Calculated properties

We ran r2SCAN+rVV10 on K3SbSe3S (space group R3c) and found that its E_hull is 1 meV per atom, its cohesive energy is 3.13 eV/atom, its theoretical density is 3.43 g/cm³ and its spin-orbit-corrected formation energy per atom is -1.037 eV/atom.
When C11H9ClCuN9 (space group P21/m, monoclinic) is calculated with r2SCAN+rVV10, the single-crystal elastic constant C44 is 18.6 GPa, the single-crystal elastic constant C55 is 10.2 GPa, the single-crystal elastic constant C66 is 9.4 GPa, the single-crystal elastic constant C15 is -0.1 GPa, the single-crystal elastic constant C25 is -7.4 GPa and the single-crystal elastic constant C35 is -4.7 GPa.
We ran r²SCAN on Pt3Cu (space group R-3m) and found that its Im ε_inter at ħω = 0.5 eV is 112, its Im ε_inter at ħω = 0.75 eV is 64, its Im ε_inter at ħω = 1 eV is 39, its Im ε_inter at ħω = 1.25 eV is 30, its Im ε_inter at ħω = 1.5 eV is 24 and its Im ε_inter at ħω = 2 eV is 20.
When AlLaMg (space group P63mc, hexagonal) is calculated with r²SCAN, the maximum ρλ over the transport axes is 182 ×10⁻¹⁶ Ω m².